Simulation summary

SiOCH, modeled as methylated amorphous SiO2 with 2.8 Si-CH3 and 1.4 OH per nm², reaction O-H* + Ru(cymene)(chd) → O-Ru(cymene)(chd·H)* (Ru(cymene)(chd) = (1,3-cyclohexadiene)(p-cymene)ruthenium) at a full inhibitor layer of (dimethylamino)trimethylsilane (bound by SiMe3(NMe2) + H* → SiC3H9* + C2H7N; 0.7 per nm²), 1.45 nm² cell / r2SCAN+rVV10 (remark: not checked against measurements; one patch of a glass that a learned potential made; the slab may have a lower form) / reaction energy before product desorption, relative to the separated reactants: -0.43 eV
clean monoclinic HfO2(-111), ordered monolayer of the thiol C6H6S (R-SH → RS* + H*, R = phenyl, H* on a surface anion), 4.58 molecules per nm², 2 per cell / rev-vdW-DF2 (remark: not checked against measurements; protons moved, so the layer isn't quite the equation's product) / monolayer formation energy per molecule from the uncoated substrate and the vapor (negative values favorable): -1.33 eV / monolayer formation energy per unit area from the uncoated surface and the gas (negative if favourable): -6.1 eV/nm²
the gas-phase dissociative electron attachment e⁻ + Ir(acac)(CO)2 → Ir(CO)2 + acac⁻, acac: acetylacetonato / ωB97M-V//ωB97X-D3(BJ) (remark: not checked against measurements) / 0 K thermochemical threshold energy: 1.65 eV
a free-standing (101) film of 6 cation layers cut from rutile (P42/mnm) SnO2, at -2% biaxial strain, bare / r2SCAN+rVV10 (remark: not checked against measurements) / mean metal–ligand bond distance ⟨d⟩ in metal layer 1 numbered from the surface and averaged over the two faces: 2.032 Å / mean metal–ligand bond distance ⟨d⟩ in metal layer 2 numbered from the surface and averaged over the two faces: 2.046 Å / mean metal–ligand bond distance ⟨d⟩ in metal layer 3 numbered from the surface and averaged over the two faces: 2.048 Å
MoOCl2(a) → MoOCl(a) + Cl(a) on the Si-terminated (110) face of Mo5Si3 / rev-vdW-DF2 (remark: this method puts whole depositions too far uphill) / ΔE of reaction with adsorbates at infinite separation: -0.13 eV
bare (0001)-oriented ruthenium surface, N atom (bonded to H, C and N, and to Ru of the surface) of intact adsorbed 1,2,4-triazole, coverage 0.99 per nm² / r2SCAN on r2SCAN+rVV10 geometries / ground-state partial charge on N from Bader analysis: -0.83 e / N Bader charge (core-hole state, incl. hole charge): -0.94 e / screening electrons gained by the adsorbate with the core hole (Bader count, which overstates charge transfer): 0.75
mono-H-terminated Si(100)-(2×1) (one H bonded to each dimer atom), etch step (*O)(*Si)(*SiH)SiH + HCl(g) → (*O)(*Si)SiHCl + *SiH2 (HCl breaking the Si-Si dimer bond; O inserted in one of its back bonds), 1.18 nm² cell / r2SCAN+rVV10 / length of the newly formed Si-Cl bond in the product: 2.06 Å / length of the newly formed Si-H bond in the product: 1.48 Å
twofold-coordinated N with a dangling bond (bonded to two Si) near the Si4O5N2/Si(001) interface, 4.6 Å into the amorphous Si4O5N2 from interface 2, total charge 0, reaction: N• + H2 → N-H + H / HISS (remark: one path at one site in one model; not checked against measurements) / apparent reaction barrier measured from the isolated neutral dangling bond and gaseous H2: 0.38 eV / final-state energy on the reaction path, measured from the unreacted neutral dangling bond and isolated H2: -0.53 eV / reaction energy referenced to isolated reactants, with the products fully separated: -0.53 eV
reduced-density amorphous InGaZnO4 (ρ = 4.75 g cm⁻³), O atom (bonded to 1 In and 2 Ga; 2.97 Å from the defect) at an O vacancy (charge +2; the missing O was bonded to 2 In and 1 Ga; nearest metals In at 1.9 Å, In at 2.5 Å, Ga at 2.7 Å, Ga at 3.4 Å and In at 3.8 Å) / DFT-r2SCAN (remark: not checked against measurements; a learned potential made the glass; without the cell's charged background, about 0.2 eV higher per unit of positive charge; with the core hole its sign may differ) / initial-state ΔBE(O 1s) vs. the O mean in the defect-free film: -0.23 eV / O 1s binding energy shift in the initial-state approximation, relative to the same atom without the defect: -0.42 eV
Zn(acac) adsorbed on Ni(111), acac: acetylacetonate / r2SCAN+rVV10//rev-vdW-DF2 (remark: the same calculation in rev-vdW-DF2 missed its lab check) / formation energy referenced to solid Zn and gas-phase CH4, H2O and H2: 4.26 eV
V_O–2H complex near the interface of a-Al2O3 on a-InGaZnO4, 2.5 Å into the amorphous InGaZnO4 from interface 2 / DFT-HSE06 (remark: one site in one model; shallow levels aren't counted; the passivant doesn't stay bonded at the defect; includes a wider rearrangement of the stack) / stable charge state at the VBM of amorphous InGaZnO4: 4 e / stable charge state with the Fermi level at the conduction band minimum of a-InGaZnO4: 2 e
monoclinic ZrO2 (space group P2_1/c), native zirconium interstitial, charge -1, spin 1/2, about C1 symmetry, nucleus: Zr with 6 O at 2.13 to 2.48 Å and 2 Zr at 2.63 to 2.67 Å, part of the defect, 2.67 Å from the atom with the most spin / DFT-HSE06 / Voronoi spin population of the atom: 0.218 electrons / site-projected net spin of s character (PAW sphere): 0.023 electrons / l = 1 component of the spin population in the atom's PAW sphere: 0.015 electrons / d-projected spin magnetization within the atom's PAW sphere: 0.100 electrons / f-electron spin density integrated over the atomic PAW sphere: 0.001 electrons
hydroxylated α-Al2O3(0001) slab carrying 15.3 bridging OH groups per square nanometer of surface, O atom (in Cl2HHfO; bonded to H and Hf; accepting an H bond from O) of the adsorbed product of the step O-HfCl3* + H2O → O-HfCl2(OH)* + HCl (earlier: HfCl4 binds at O-H and loses Cl as HCl), coverage 0.73 per nm² / r2SCAN+rVV10 (remark: the product may have lower forms) / r(O-H): 0.96 Å / r(O-Hf): 1.97 Å / r(H···A) as hydrogen-bond acceptor from O–H: 2.00 Å / z coordinate relative to the highest non-hydrogen atom of the slab without adsorbate: 2.4 Å
single Ga atom inserted into an amorphous SiCN:H network with 39 at.% H, Fermi level at mid-gap / PBEsol on r2SCAN geometries (remark: not checked against measurements; the glass is a bond-switching model) / minimum-energy charge state q: 1 e
Al:HfO2, tetragonal P42/nmc, 6.25% cation-site substitution with 1.56% compensating and 1.56% additional uncompensated O-site vacancies, stress-free, one quasi-random Hf30Al2O62 cell / r2SCAN+rVV10 (remark: the tetragonal cell is distorted, and is tetragonal only on average) / volume per cation site: 32.77 Å³
aluminum nitride (AlN) (space group P6_3mc), ordered alloy with Sc on 1 of 6 Al sites, wurtzite structure, neutral Al5ScN6 cell of symmetry P31m, in shear on (10-10) along [-12-10], other stresses relaxed / RPBE (remark: not checked against measurements; earlier instabilities weren't tested) / theoretical strength in shear τ_th (first local maximum of the Cauchy stress): 13.6 GPa / γ_eng at τ_peak: 22.8 % / Δτ_ideal/τ_ideal(pure host): -24.1 %
ordered Hf0.5Zr0.5O2 (space group Pc), beryllium interstitial, an ordered alloy, in the lowest form on its migration path / DFT-PBEsol (remark: a rival form or path lies close; not checked against measurements) / ΔV_rel (q = +2, E_F = E_V): 3.6 Å³ / defect relaxation volume in charge state +2 at E_F = E_CBM: 8.1 Å³
Mo(C6H6)(CO)* → Mo(CO)* + C6H6* on Mo(110) / rev-vdW-DF2 (remark: this method missed its lab check; close to its periodic image, so may depend on the cell's size) / forward activation barrier from the adsorbed reactant: 0.75 eV
shorted SrRuO3(001)/PbZr0.5Ti0.5O3(001)/SrRuO3(001) MFM stack (tetragonal P4mm ferroelectric, RuO2 electrode termination), 17 cation planes thick, ending in PbO, ordered alloy, cubic perovskite SrRuO3 strained to fit the film, abrupt single-domain model / spin-polarized r2SCAN+rVV10 on geometries relaxed without spin (remark: the same calculation in r2SCAN+rVV10 missed its lab check; sensitive to spin; includes any change in the interface's bonding) / Δφ_Bn on switching P from pointing toward the electrode to pointing away from it: 1.44 eV
In2O3 with an amorphous structure, In atom (bonded to 5 O; 3.22 Å from the defect) at interstitial H (charge -1; as a hydroxyl; nearest metals In at 2.6 Å, In at 2.6 Å, In at 2.8 Å, In at 2.9 Å and In at 3.0 Å) / LAK on r2SCAN geometries (remark: such values missed their lab check, which had only other elements; a learned potential made the glass; it may ionize in a larger cell; metals trap two of the electrons, and in HSE06 such forms are almost never as stable as charge +1; includes a lasting rearrangement of the glass) / ¹¹⁵In quadrupole coupling C_Q (eQV_zz/h): 284 MHz
5-coordinate surface site on α-AlF3(01-12), reaction Al(Me2amd)2* + F* + H(Me2amd)(g) → Al(Me2amd)3* + HF(g) (Me2amd = N,N'-dimethylacetamidinate) at a top Al atom (originally bonded to 5 F), 1.92 nm² cell / ωB97M-V//r2SCAN+rVV10 (remark: not checked against measurements; a state may be metastable) / energy change on ligand uptake: 0.77 eV
aqueous cleavage of the Ge-O bond of GeH(GeH3)2-OH (a cluster model of germanium) by F⁻, 3 further explicit waters, etchant at 1 mol/L, associative path / ωB97M-V/SMD//B3LYP-D4 (remark: this method missed its lab check; rough, as its top isn't a saddle) / Gibbs free energy barrier at 25 °C (largest rise from the reactants or any preceding minimum): 86.2 kJ mol⁻¹ / log10 of the Eyring rate constant per bond (s⁻¹) at 25 °C and 1 M etchant: -2.3 / decimal logarithm of the second-order Eyring rate coefficient per bond in dm³ mol⁻¹ s⁻¹ at 25 °C and infinite dilution: -2.3
O-site N dopant in amorphous InGaZnO (In/Ga/Zn = 2/3/1), at an O site originally bonded to Ga at 1.87 Å, Ga at 2.04 Å, In at 2.26 Å, In at 2.41 Å / HSE06 (relaxed in HSE06) (remark: a learned potential made the glass; not checked against measurements, and a related check on crystals missed; one site in one model; may include the glass's own relaxation) / (+/0) CTL below the CBM: 1.28 eV / (0/-) CTL below the CBM: 1.27 eV / (+/-) CTL above the VBM: 1.47 eV / (+/0) CTL above the VBM: 1.46 eV / (0/-) CTL above the VBM: 1.47 eV
reaction Ni(tmeda)Cl2* → Ni(CH3N(CH3)CH2CHN(CH3)CH3)Cl2* + H* on Al/Ni-terminated NiAl(110) precovered with 12.2 Al per nm², 1.64 nm² cell, tmeda: tetramethylethylenediamine / optB88-vdW//rev-vdW-DF2 (remark: the same calculation in rev-vdW-DF2 missed its lab check on clean surfaces' barriers; an adsorbed state may be short-lived; it may split as it lands; the surface itself rearranges; only an estimate, as no saddle converged) / forward activation barrier from the adsorbed reactant: 0.95 eV
an O vacancy near the interface of amorphous HfO2 on amorphous InGaZn4O7, 0.2 Å into the amorphous HfO2 from interface 1, total charge 0, reaction: the O vacancy + H2 → 2 H on its cations / r2SCAN+rVV10 (remark: one path at one site in one model; not checked against measurements) / formation energy of the initial state from the neutral site and gas-phase H2: 0.37 eV / E_FS − E(site⁰) − E(H2, gas): -1.12 eV
o-Hf0.25Zr0.75O2 (Pca2₁, polar) with 4.69% of O sites vacant and uncompensated, stress-free, one quasi-random Zr24Hf8O61 cell, uniform polarization reversal with oxygen crossing the cation planes, through Pbcm / r2SCAN+rVV10 (remark: not checked against measurements) / polarization switching barrier: 108.8 meV per formula unit / relative energy of the reversed state (initial state = 0, dopants not redistributed): 3.1 meV per formula unit / spontaneous polarisation along c, taken as half the switched charge: 63.9 μC/cm2
gas-phase dissociative ionization e⁻ + GeMe3Et → GeMe3⁺ + C2H5 + 2 e⁻ / B2GP-PLYP-D3(BJ)//ωB97X-D3(BJ) (remark: not checked against measurements) / 0 K thermochemical threshold energy: 9.51 eV
gaseous Sb(vinyl), name: vinylantimony / ωB97M-V//ωB97X-D3(BJ) (remark: the singlet is spin-contaminated, so the true gap is probably about twice this) / E_el(S = 0) − E_el(S = 1): 0.25 eV
MoO2(NH2)Cl* → MoO2(HCl)(NH)* on the Mo/N-terminated β-Mo2N(001) surface / harmonic transition-state theory on RPBE//rev-vdW-DF2 (remark: the program warned about an electronic state; probably too high; no saddle, and the path may rise further) / log₁₀ of the forward rate constant k_f (s⁻¹) at 200 °C: -12.5 / log₁₀ of the forward rate constant k_f (s⁻¹) at 300 °C: -7.7 / log₁₀ of the forward rate constant k_f (s⁻¹) at 400 °C: -4.3 / base-10 logarithm of the reverse reaction rate constant in s⁻¹ at 300 °C: 10.0
rutile-type TiO2 with 2 substitutional Y on the Ti sublattice and 2 interstitial H per 8-formula-unit cell, lowest arrangement found, stress-free, space group Ima2 / DFT-PBEsol (remark: not checked against measurements) / lowest Γ-point optical phonon frequency (26-atom cell, no LO-TO splitting): 51 cm^-1 / highest Γ-point optical phonon frequency (26-atom cell, without LO-TO splitting): 3493 cm^-1
gaseous (cyclopentadienyl)tris(dimethylamido)hafnium (HfCp(NMe2)3), Hf atom (bonded to 3 N and 5 C), isolated molecule / HSE06 ΔSCF on r2SCAN+rVV10 geometries (remark: its lab check passed, but lacked some of these elements; less sure for a transition metal in a compound) / hafnium 4f7/2 core-electron binding energy shift (ΔCEBE) from Hf bonded to 4 Cl in gaseous HfCl4: -3.88 eV
hydrogenated amorphous silicon carbon nitride (SiCN:H) with 39 at.% H (model composition Si36N22C28H54), reaction Si-CH3 + H2 → Si-H + CH4 of one molecule with one Si-CH3 bond, at one 1.88 Å bond picked as typical, with the attacked Si bonded to 4 C, and the leaving C to 3 H and 1 Si at angles of 107°, 113° and 115° to the bond / PBE0-D3(BJ) on r2SCAN+rVV10 geometries (remark: barely checked against measurements; the glass is a bond-switching model; other bonds change too; probably about 0.2 eV too low, to judge by coupled cluster on molecules) / TS energy (relative to the isolated molecule and bare glass): 2.92 eV / activation barrier ΔE‡ referenced to the molecule's most stable precursor state at the bond: 3.06 eV